First-principles data

amorphous In-Ga oxide (In:Ga = 1:1), Ga atom (bonded to 4 O; 3.45 Å from the defect) at an O vacancy (charge +2; the missing O was bonded to 1 In and 2 Ga; nearest metals In at 2.4 Å, Ga at 2.9 Å, In at 3.3 Å, Ga at 3.4 Å and Ga at 3.5 Å) by r2SCAN (remark: not checked against measurements; a learned potential made the glass; includes a lasting rearrangement of the glass; without the cell's charged background, about 0.2 eV higher per unit of positive charge; with the core hole its sign may differ) => initial-state Ga 1s core-level shift (CLS) from the mean Ga binding energy in the defect-free film 0.10 eV, initial-state gallium 1s core-electron binding energy minus that of the same atom without the defect 0.01 eV
amorphous In-Ga-Zn oxide (In:Ga:Zn = 1:2:1), Ga atom (bonded to 4 O; 3.52 Å from the defect) at an O vacancy (charge 0; the missing O was bonded to 1 In and 3 Ga; nearest metals Ga at 1.4 Å, In at 2.0 Å, Ga at 2.3 Å, Ga at 2.6 Å and Ga at 3.5 Å) by r2SCAN (remark: not checked against measurements; a learned potential made the glass; with the core hole its sign may differ) => initial-state Ga 1s core-level shift (CLS) from the mean Ga binding energy in the defect-free film -0.04 eV, initial-state gallium 1s core-electron binding energy minus that of the same atom without the defect -0.25 eV
a-InGaZnO (In:Ga:Zn = 3:1:1), Ga atom (bonded to 4 O; 2.88 Å from the defect) at an O vacancy (charge 0; the missing O was bonded to 3 In and 1 Zn; nearest metals In at 1.8 Å, In at 2.1 Å, Zn at 2.4 Å, In at 2.4 Å and Ga at 2.9 Å) by r2SCAN (remark: not checked against measurements; a learned potential made the glass; with the core hole its sign may differ) => initial-state Ga 1s core-level shift (CLS) from the mean Ga binding energy in the defect-free film 0.01 eV, initial-state gallium 1s core-electron binding energy minus that of the same atom without the defect 0.31 eV
amorphous In-Ga oxide (In:Ga = 2:1), Ga atom (neighbours O at 1.87, 1.91, 1.96 and 2.24 Å; H at 1.64 Å; nearest metal Ga at 2.81 Å; 1.64 Å from the defect) at an O vacancy holding one H (charge +1; as H on metal; the missing O was bonded to 2 In and 2 Ga; nearest metals Ga at 1.8 Å, In at 2.2 Å, Ga at 2.3 Å, In at 2.4 Å and Ga at 3.4 Å) by r2SCAN (remark: not checked against measurements; a learned potential made the glass; the structure isn't a minimum in HSE06; without the cell's charged background, about 0.2 eV higher per unit of positive charge; with the core hole its sign may differ) => initial-state Ga 1s core-level shift (CLS) from the mean Ga binding energy in the defect-free film 0.32 eV, initial-state gallium 1s core-electron binding energy minus that of the same atom without the defect 0.34 eV
amorphous In-Ga-O with In:Ga = 1:5, Ga atom (bonded to 6 O; 3.93 Å from the defect) at an O vacancy (charge +2; the missing O was bonded to 3 Ga; nearest metals Ga at 1.6 Å, Ga at 2.0 Å, Ga at 2.1 Å, In at 2.9 Å and Ga at 3.6 Å) by r2SCAN (remark: not checked against measurements; a learned potential made the glass; without the cell's charged background, about 0.2 eV higher per unit of positive charge; with the core hole its sign may differ) => initial-state Ga 1s core-level shift (CLS) from the mean Ga binding energy in the defect-free film 0.26 eV, initial-state gallium 1s core-electron binding energy minus that of the same atom without the defect 0.21 eV
amorphous Ga2O3, Ga atom (with a share of the trapped electrons; neighbours O at 1.87, 1.89 and 1.92 Å; nearest metal Ga at 2.46 Å; 1.53 Å from the defect) at an O vacancy (charge 0; the missing O was bonded to 3 Ga; nearest metals Ga at 1.4 Å, Ga at 1.5 Å, Ga at 2.8 Å, Ga at 3.2 Å and Ga at 3.3 Å) by r2SCAN (remark: not checked against measurements; a learned potential made the glass; with the core hole its sign may differ) => initial-state Ga 1s core-level shift (CLS) from the mean Ga binding energy in the defect-free film -0.16 eV, initial-state gallium 1s core-electron binding energy minus that of the same atom without the defect 0.09 eV
a-InGaZnO (In:Ga:Zn = 2:1:2), Ga atom (bonded to 4 O; 3.43 Å from the defect) at an O vacancy with one H 2.2 Å away (charge -1; as H on metal; the missing O was bonded to 2 In and 1 Zn; the metals nearest to the vacant site are Zn at 1.7 Å, In at 2.0 Å, In at 2.4 Å, Zn at 2.9 Å and Ga at 3.5 Å) by r2SCAN (remark: not checked against measurements; a learned potential made the glass; metals trap two of the electrons, and in HSE06 such forms are almost never as stable as charge +1; without the cell's charged background, about 0.2 eV higher per unit of positive charge; with the core hole its sign may differ) => initial-state Ga 1s core-level shift (CLS) from the mean Ga binding energy in the defect-free film -0.27 eV, initial-state gallium 1s core-electron binding energy minus that of the same atom without the defect 0.27 eV
amorphous Ga-Zn oxide (Ga:Zn = 5:1), Ga atom (bonded to 5 O; 3.73 Å from the defect) at an O vacancy holding one H (charge +1; as H on metal; the missing O was bonded to 3 Ga; nearest metals Ga at 1.8 Å, Ga at 1.8 Å, Ga at 2.0 Å, Zn at 2.9 Å and Ga at 3.0 Å) by r2SCAN (remark: not checked against measurements; a learned potential made the glass; without the cell's charged background, about 0.2 eV higher per unit of positive charge; with the core hole its sign may differ) => initial-state Ga 1s core-level shift (CLS) from the mean Ga binding energy in the defect-free film -0.32 eV, initial-state gallium 1s core-electron binding energy minus that of the same atom without the defect 0.04 eV
amorphous Ga-Zn-O with Ga:Zn = 2:1, Ga atom (with a share of the trapped electrons; neighbours O at 1.87, 1.89 and 1.94 Å; nearest metal Ga at 2.43 Å; 1.31 Å from the defect) at an O vacancy (charge 0; the missing O was bonded to 3 Ga; nearest metals Ga at 1.3 Å, Ga at 1.8 Å, Ga at 2.9 Å, Zn at 3.4 Å and Ga at 3.5 Å) by r2SCAN (remark: not checked against measurements; a learned potential made the glass; includes a lasting rearrangement of the glass; with the core hole its sign may differ) => initial-state Ga 1s core-level shift (CLS) from the mean Ga binding energy in the defect-free film -0.15 eV, initial-state gallium 1s core-electron binding energy minus that of the same atom without the defect -0.28 eV
amorphous In-Ga-O with In:Ga = 1:2, Ga atom (bonded to 4 O; to 5 O without the defect; 1.97 Å from the defect) at an O vacancy with two H 3.5 and 4.1 Å away (charge 0; as two H on metals; the missing O was bonded to 1 In and 2 Ga; the metals nearest to the vacant site are Ga at 2.0 Å, In at 2.0 Å, Ga at 2.3 Å, In at 3.0 Å and In at 3.5 Å) by r2SCAN (remark: not checked against measurements; a learned potential made the glass; with the core hole its sign may differ) => initial-state Ga 1s core-level shift (CLS) from the mean Ga binding energy in the defect-free film 0.37 eV, initial-state gallium 1s core-electron binding energy minus that of the same atom without the defect 0.74 eV
amorphous Ga-Zn-O with Ga:Zn = 1:1, Ga atom (neighbours O at 1.81, 1.87 and 1.87 Å; H at 1.59 Å; nearest metal Zn at 2.93 Å; 1.59 Å from the defect) at an O vacancy holding one H (charge -1; as H on metal; the missing O was bonded to 2 Ga and 1 Zn; nearest metals Ga at 1.8 Å, Ga at 1.8 Å, Zn at 2.4 Å, Zn at 3.0 Å and Zn at 3.3 Å) by r2SCAN (remark: not checked against measurements; a learned potential made the glass; metals trap two of the electrons; without the cell's charged background, about 0.2 eV higher per unit of positive charge; with the core hole its sign may differ) => initial-state Ga 1s core-level shift (CLS) from the mean Ga binding energy in the defect-free film -0.33 eV, initial-state gallium 1s core-electron binding energy minus that of the same atom without the defect 0.01 eV
a-InGaZnO (In:Ga:Zn = 2:3:1), Ga atom (bonded to 5 O; 3.93 Å from the defect) (the lower in shift of 2 such) at an O vacancy holding one H (charge +1; as H on metal; the missing O was bonded to 2 Ga and 1 Zn; nearest metals Ga at 1.7 Å, Ga at 1.7 Å, Zn at 2.6 Å, Ga at 3.5 Å and Zn at 3.5 Å) by r2SCAN (remark: not checked against measurements; a learned potential made the glass; includes a lasting rearrangement of the glass; without the cell's charged background, about 0.2 eV higher per unit of positive charge; with the core hole its sign may differ) => initial-state Ga 1s core-level shift (CLS) from the mean Ga binding energy in the defect-free film -0.50 eV, initial-state gallium 1s core-electron binding energy minus that of the same atom without the defect -0.03 eV